Computed values

crystal  space group  method  calculated band gap [eV]
NiSnS  Pca21  HSE06  0.00
NaLaCu2P2  P-3m1  r2SCAN  0.00